Simulation summary

At the DFT-r2SCAN level, cubic potassium calcium fluoride shows a mean Bader basin volume (K) of 21.8 Å³, a mean Bader basin volume (Ca) of 11.1 Å³ and a mean Bader basin volume (F) of 17.8 Å³.

At the DFT-r2SCAN level, the Zr-Ni-Cu-In compound Zr2Ni3CuIn2 (space group P3m1, #156) shows a mean Bader basin volume (Zr) of 14.4 Å³, a mean Bader basin volume (Ni) of 15.7 Å³, a mean Bader basin volume (Cu) of 15.3 Å³ and a mean Bader basin volume (In) of 18.9 Å³.

According to r2SCAN+rVV10, yttrium scandium indium telluride (YScIn2Te4) (space group P2/m, #10) has a mean Bader basin volume (Y) of 16.4 Å³, a mean Bader basin volume (Sc) of 12.4 Å³, a mean Bader basin volume (In) of 28.7 Å³ and a mean Bader basin volume (Te) of 41.7 Å³.

According to DFT-r2SCAN, zirconium indium silicide (Zr4InSi) (space group P4/mcc, #124) has a mean Bader basin volume (Zr) of 19.5 Å³, a mean Bader basin volume (In) of 26.1 Å³ and a mean Bader basin volume (Si) of 22.8 Å³.

At the DFT-r2SCAN level, Mn (space group C2/m) shows a mean Bader basin volume (Mn) of 14.7 Å³.

At the r2SCAN+U level, Sr7Mn4O13 (space group P21/c) shows a mean Bader basin volume (Sr) of 16.5 Å³, a mean Bader basin volume (Mn) of 9.5 Å³ and a mean Bader basin volume (O) of 14.2 Å³.

According to r2SCAN+rVV10, C4H14O6P2Sn (space group P2_1/c, #14) has a mean Bader basin volume (Sn) of 12.4 Å³, a mean Bader basin volume (H) of 6.9 Å³, a mean Bader basin volume (C) of 10.7 Å³, a mean Bader basin volume (P) of 3.8 Å³ and a mean Bader basin volume (O) of 16.2 Å³.

At the r2SCAN+rVV10 level, francium potassium chloride (FrK5Cl6) (space group C2/m, #12) shows a mean Bader basin volume (Fr) of 42.4 Å³, a mean Bader basin volume (K) of 21.9 Å³ and a mean Bader basin volume (Cl) of 39.6 Å³.